Calculations on Sr$_{26}$HgO$_{27}$ [Fm$\bar{3}$m] (non-spin-polarized) with DFT (r2SCAN) yield a theoretical bandgap of 2.47 eV.
With hybrid DFT (HSE06), we obtain for RbAl7O2N6 [Pnma] a theoretical bandgap of 4.81 eV.